Q: What does HSE06 hybrid DFT give for As at an interstitial site in LiNbO3-type LiTaO$_{3}$ (remark: the guest may have taken a host atom's site)?
A: The As–O nearest-neighbour bond length for charge +3 is 1.86 Å.

Q: What does DD-RSH-CAM give for As on In's site in bixbyite In2O3 (Ia-3) (on the 8a site with 6 O neighbours at a mean 2.18 Å) (remark: this charge state isn't settled)?
A: The As–O nearest-neighbour bond length for charge +2 is 1.86 Å and the off-center displacement of As (charge state +2) is 0.00 Å.

Task: estimate the DD-RSH-CAM result for As substituting for Ti in rhombohedral BaTiO$_{3}$ (R3m).
Answer: As–O nearest-neighbour bond length for charge +1 1.68 Å, off-center displacement of As (charge state +1) 0.32 Å, As–O nearest-neighbour bond length for charge -1 1.81 Å and off-center displacement of As (charge state -1) 0.39 Å

Q: What does DD-RSH-CAM give for As at an interstitial site in B1 MgO (remark: this charge state isn't settled)?
A: The As–O nearest-neighbour bond length for charge +3 is 1.74 Å, the As–O nearest-neighbour bond length for charge +1 is 1.97 Å and the As–O nearest-neighbour bond length for charge -1 is 1.76 Å.

Task: estimate the r2SCAN meta-GGA result for As substituting for O in ceria (CeO$_{2}$) (Fm-3m).
Answer: As–O nearest-neighbour bond length for charge +7 1.87 Å, off-center displacement of As (charge state +7) 0.01 Å, As–O nearest-neighbour bond length for charge +5 1.77 Å, off-center displacement of As (charge state +5) 0.40 Å, As–O nearest-neighbour bond length for charge +3 1.80 Å and off-center displacement of As (charge state +3) 0.44 Å

Task: estimate the DD-RSH-CAM result for As substituting for O in ZnInGaO$_{4}$ (R3m) (lattice site of multiplicity 3 and Wyckoff letter a, bonded to 1 Ga and 3 Zn, bond lengths averaging 1.98 Å) (remark: this charge state isn't settled).
Answer: As–O nearest-neighbour bond length for charge +5 1.78 Å, off-center displacement of As (charge state +5) 1.83 Å, As–Ga nearest-neighbour bond length for charge 0 2.33 Å, off-center displacement of As (charge state 0) 0.22 Å, As–Zn nearest-neighbour bond length for charge -1 2.28 Å and off-center displacement of As (charge state -1) 0.25 Å

Task: estimate the HSE06 hybrid DFT result for As substituting for O in ordered Hf$_{0.5}$Zr$_{0.5}$O$_{2}$ (Cmmm) (Wyckoff site 4g with 1 Hf and 2 Zr neighbors at an average distance of 2.10 Å).
Answer: As–O nearest-neighbour bond length for charge +5 1.72 Å, off-center displacement of As (charge state +5) 1.64 Å, As–O nearest-neighbour bond length for charge +3 1.81 Å, off-center displacement of As (charge state +3) 1.57 Å, As–Hf nearest-neighbour bond length for charge -1 2.47 Å and off-center displacement of As (charge state -1) 0.81 Å

Task: estimate the r2SCAN meta-GGA result for As on O's site in rutile TiO2 (P42/mnm) (remark: this charge state isn't settled).
Answer: As–O nearest-neighbour bond length for charge +5 1.74 Å, off-center displacement of As (charge state +5) 1.43 Å, As–Ti nearest-neighbour bond length for charge -1 2.37 Å and off-center displacement of As (charge state -1) 0.66 Å

Task: estimate the r2SCAN meta-GGA result for As substituting for O in wurtzite ZnO (P6$_{3}$mc).
Answer: As–O nearest-neighbour bond length for charge +3 1.83 Å, off-center displacement of As (charge state +3) 1.31 Å, As–Zn nearest-neighbour bond length for charge +1 2.32 Å, off-center displacement of As (charge state +1) 0.10 Å, As–Zn nearest-neighbour bond length for charge 0 2.28 Å and off-center displacement of As (charge state 0) 0.08 Å

Q: What does HSE06 hybrid DFT give for As substituting for Al in corundum (Al$_{2}$O$_{3}$)?
A: The As–O nearest-neighbour bond length for charge +2 is 1.79 Å, the off-center displacement of As (charge state +2) is 0.07 Å, the As–O nearest-neighbour bond length for charge 0 is 2.01 Å, the off-center displacement of As (charge state 0) is 0.10 Å, the As–O nearest-neighbour bond length for charge -1 is 1.97 Å and the off-center displacement of As (charge state -1) is 0.62 Å.

Q: What does HSE06 hybrid DFT give for As at an interstitial site in WO$_{3}$ (P2$_{1}$/c)?
A: The As–O nearest-neighbour bond length for charge +3 is 1.84 Å.

Task: estimate the HSE06 hybrid DFT result for interstitial As in cubic SrTiO3 (Pm-3m) (remark: this charge state isn't settled).
Answer: As–O nearest-neighbour bond length for charge +5 1.67 Å, As–O nearest-neighbour bond length for charge +3 1.87 Å and As–O nearest-neighbour bond length for charge -1 1.85 Å

Task: estimate the HSE06 hybrid DFT result for As substituting for O in alpha-Ga$_{2}$O$_{3}$ (R-3c).
Answer: As–O nearest-neighbour bond length for charge +3 1.79 Å, off-center displacement of As (charge state +3) 1.29 Å, As–O nearest-neighbour bond length for charge +1 1.89 Å, off-center displacement of As (charge state +1) 0.77 Å, As–Ga nearest-neighbour bond length for charge -1 2.20 Å and off-center displacement of As (charge state -1) 0.09 Å

Task: estimate the DD-RSH-CAM result for As on Dy's site in Dy2O3 (Ia-3) (on the 8a site with 6 O neighbours at a mean 2.28 Å).
Answer: As–O nearest-neighbour bond length for charge +2 1.87 Å, off-center displacement of As (charge state +2) 0.00 Å, As–O nearest-neighbour bond length for charge 0 1.82 Å, off-center displacement of As (charge state 0) 0.38 Å, As–O nearest-neighbour bond length for charge -2 2.09 Å and off-center displacement of As (charge state -2) 0.98 Å

Q: What does HSE06 hybrid DFT give for As on Mg's site in MgAl2O4 spinel (Fd-3m)?
A: The As–O nearest-neighbour bond length for charge -1 is 2.01 Å and the off-center displacement of As (charge state -1) is 0.55 Å.

Task: estimate the DD-RSH-CAM result for As at an interstitial site in ordered PbZr$_{0.5}$Ti$_{0.5}$O$_{3}$ (R3m).
Answer: As–O nearest-neighbour bond length for charge +5 1.77 Å, As–O nearest-neighbour bond length for charge +3 1.75 Å and As–O nearest-neighbour bond length for charge +2 1.79 Å

Q: What does DD-RSH-CAM give for As at an interstitial site in monoclinic ZrO$_{2}$ (P2$_{1}$/c)?
A: The As–O nearest-neighbour bond length for charge +5 is 1.73 Å, the As–O nearest-neighbour bond length for charge +3 is 1.72 Å, the As–O nearest-neighbour bond length for charge +1 is 2.03 Å, the As–O nearest-neighbour bond length for charge -1 is 1.88 Å and the As–Zr nearest-neighbour bond length for charge -3 is 2.52 Å.